Simulation summary

r²SCAN run on tetragonal Lu₂PdAg (space group P4/mmm), +0.5% axial strain in the [110] direction (remark: without LO-TO splitting) finished: ω_max(Γ) = 127 cm-1